Calculated properties

The reaction C5H13O2Si* + H2O → C5H14O3Si + H* at a full inhibitor layer of trimethoxy(propyl)silane (bound by Si(nPr)(OMe)3 → SiC5H13O2* + CH3O*; 1.7 per nm²) on pristine (100) surface of TiN (1.78 nm² cell) was studied in optB88-vdW//r2SCAN+rVV10 (remark: r2SCAN+rVV10 missed its lab check on layers' densities and losses; other bonds change too), where its activation barrier from the adsorbed state equals 1.52 eV, its TS energy relative to separated reactants equals 0.97 eV and its reaction energy including product desorption, relative to the separated reactants equals 1.36 eV.

The reaction MoCl5 → MoCl4* + Cl* at a full inhibitor layer of butanethiol (bound by BuSH → C4H9S* + H*; 4.4 per nm²) on clean NiSi(010) (Pnma setting, b the shortest axis) (1.13 nm² cell) was studied in rev-vdW-DF2//r2SCAN+rVV10 (remark: not checked against measurements; other bonds change too; the slab has a lower form), where its reaction energy before product desorption, relative to the separated reactants equals -0.42 eV.

Within HSE06-D3(BJ)//r2SCAN+rVV10, the reaction O-H* + ZrCp(NMe2)3 → O-Zr(C5H5)(NMe2)2* + HNMe2 (ZrCp(NMe2)3 = (cyclopentadienyl)tris(dimethylamido)zirconium) at a full inhibitor layer of aniline (bound by aniline + OH* → C6H6N* + H2O; 4.2 per nm²) on a-HfO₂ with an OH site density of 6.7 sites/nm² (1.19 nm² cell) (remark: not checked against measurements; a surface atom is drawn up, over an unknown barrier; one patch of a glass that a learned potential made) is found to have a reaction energy before product desorption, relative to the separated reactants of 1.26 eV and a reaction energy including product desorption, relative to the separated reactants of 0.83 eV.

Within transition-state theory on rev-vdW-DF2//r2SCAN+rVV10, the reaction Ru(tmm)(CO)3 → Ru(tmm)(CO)2* + CO* (Ru(tmm)(CO)3 = tricarbonyl(trimethylenemethane)ruthenium) at a full inhibitor layer of benzenethiol (bound by PhSH → C6H5S* + ½ H2; 1.9 per nm²) on bare Ru(0001) (1.57 nm² cell, gas at 10 Pa) (remark: not checked against measurements; from a constrained structure, not a true saddle; the inhibitors move aside, over an unknown barrier; the product can fall back, so it assumes a further step that takes 1 s; the top may be a constrained point on the way into the layer; with estimated vibrations) is found to have a log10(net TOF / s⁻¹) at 150 °C, without competing reactions of -8.1, a log10(net TOF / s⁻¹) at 250 °C, without competing reactions of -9.3 and a log10(net TOF / s⁻¹) at 350 °C, without competing reactions of -10.1.

Within transition-state theory on optB88-vdW//r2SCAN+rVV10, dimethylbis(methylcyclopentadienyl)hafnium adsorbed on a full inhibitor layer of aniline (bound by aniline → C6H6N* + ½ H2; 2.7 per nm²), less one molecule per cell, on bare W(110) (1.48 nm² cell, gas at 10 Pa) (remark: not checked against measurements; with estimated vibrations) is found to have a log₁₀ of the equilibrium fractional surface coverage of the undissociated molecule at 250 °C, reactions excluded of -3.1.

The reaction Ru(EtCp)2 → C14H17Ru* + H* (by C-H scission; Ru(EtCp)2 = bis(ethylcyclopentadienyl)ruthenium) on pristine (100) surface of TiC (1.21 nm² cell) was studied in optB88-vdW//r2SCAN+rVV10 (remark: not checked against measurements), where its reaction energy before product desorption, relative to the separated reactants equals -0.25 eV.

Within optB88-vdW//r2SCAN+rVV10, the reaction MoO2Cl2 → MoO2Cl* + Cl* at a full inhibitor layer of acetylacetone (enol) (bound by Hacac + OH* → C5H7O2* + H2O; 2.8 per nm²) on OH-covered wurtzite CoO(0001) (5.7 bridging OH/nm²) as a model for the native oxide on Co (1.40 nm² cell) (remark: not checked against measurements; a lower path may exist; from a constrained structure, not a true saddle; its electronic state is in doubt; the top may be a constrained point on the way into the layer; this method nearly closes the oxide's gap) is found to have a TS energy relative to separated reactants of -0.80 eV and a ΔETS, inhibited minus uninhibited surface, each at its best site of 1.47 eV.

Trihydrido(trimethylamine)aluminium adsorbed on a full inhibitor layer of (dimethylamino)trimethylsilane (bound by SiMe3(NMe2) + H* → SiC3H9* + C2H7N; 2.8 per nm²) on a-SiO₂ with an OH site density of 4.1 sites/nm² (1.45 nm² cell) was studied in r2SCAN+rVV10 (remark: one patch of a glass that a learned potential made; the slab has a lower form), where its closest-contact distance r_min from adsorbate H to inhibitor H equals 2.33 Å, its height of the precursor Al atom above the topmost heavy atom of the undisturbed layer equals 1.9 Å and its net Bader charge of the adsorbed molecule equals 0.01 e.

Within r2SCAN+rVV10, H2 adsorbed on Cu2O(100) with 5.6 bridging OH per nm² (a model of copper's native oxide), carrying the product of O-H* + Mo(MeCp)(CO)2(NO) → O-Mo(CO)2(NO)* + MeCpH (1.43 nm² cell) is found to have a Δμz of the cell on adsorption, with z along the outward normal and positive meaning positive end outward of 0.12 e Å, a ZPE correction to E_ads of 0.15 eV and an entropy change upon adsorption within the harmonic approximation, T = 250 °C, p = 1 bar of -117 J/(mol K).

The reaction WOCl4 → WOCl3* + Cl* at a full inhibitor layer of aniline (bound by aniline + OH* → C6H6N* + H2O; 4.5 per nm²), less one molecule per cell, on amorphous Al2O3 with 7.2 OH per nm² (1.11 nm² cell) was studied in HSE06-D3(BJ)//r2SCAN+rVV10 (remark: not checked against measurements; from a constrained structure, not a true saddle; its electronic state is in doubt; one patch of a glass that a learned potential made; the slab has a lower form), where its activation barrier from the adsorbed state equals 1.89 eV.

The reaction Ru(dmbd)(CO)3 → Ru(dmbd)(CO)2* + CO* (Ru(dmbd)(CO)3 = tricarbonyl(2,3-dimethylbutadiene)ruthenium) on distorted cubic TaN(100), bare (1.54 nm² cell) was studied in optB88-vdW//r2SCAN+rVV10 (remark: r2SCAN+rVV10 missed its lab check on barriers; a lower path may exist; a structure isn't fully relaxed; an unconfirmed saddle; its electronic state is in doubt; the ideal slab's distortion is peculiar to this cell), where its TS energy relative to separated reactants equals -2.16 eV.

Within rev-vdW-DF2//r2SCAN+rVV10, tetrakis(dimethylamido)hafnium adsorbed on a full inhibitor layer of butyltrihydroxysilane (bound by Si(nBu)(OH)3 → SiC4H11O3* + ½ H2; 5.4 per nm²) on bare Cu(111) (1.48 nm² cell) (remark: not checked against measurements; the reference layer relaxed to a lower form) is found to have a non-dissociative adsorption energy (negative if bound) of -0.46 eV.

Within transition-state theory on optB88-vdW//r2SCAN+rVV10, MoO2Cl2 adsorbed on a full inhibitor layer of butanal (bound by butanal → C4H7O* + ½ H2; 5.4 per nm²) on clean (111) facet of Pt (1.67 nm² cell, gas at 10 Pa) (remark: not checked against measurements; the reference layer relaxed to a lower form; with estimated vibrations) is found to have a log₁₀ of the equilibrium fractional surface coverage of the undissociated molecule at 400 °C, reactions excluded of -9.7.

H2 adsorbed on a full inhibitor layer of trimethylamine (bound by NMe3 → C3H8N* + ½ H2; 3.3 per nm²) on bare Mo(110) (1.54 nm² cell) was studied in RPBE//r2SCAN+rVV10 (remark: r2SCAN+rVV10 missed its lab check on layers' densities and losses), where its non-dissociative adsorption energy (negative if bound) equals 0.01 eV.

The reaction Hf(NEtMe)4 → Hf(NEtMe)3* + NEtMe* (Hf(NEtMe)4 = tetrakis(ethylmethylamido)hafnium) on bare WC(0001) with W termination (0.88 nm² cell, gas at 10 Pa) was studied in transition-state theory on rev-vdW-DF2//r2SCAN+rVV10 (remark: this method missed its lab check on sticking probabilities; a lower, reacted state exists; crowded by its periodic images; with estimated vibrations), where its log10 of the rate constant from the adsorbed state in s⁻¹ at 250 °C equals 4.6.

Within transition-state theory on HSE06-D3(BJ)//r2SCAN+rVV10, the reaction MoCl5 → MoCl4* + Cl* on H-terminated Ge(100)-(2×1), one H per surface dimer atom (1.28 nm² cell, gas at 10 Pa) (remark: r2SCAN+rVV10 missed its lab check on sticking probabilities; a lower path may exist; an electron probably moves on adsorption; its electronic state is in doubt; with estimated vibrations) is found to have a log10 of the rate constant from the adsorbed state in s⁻¹ at 250 °C of 4.8.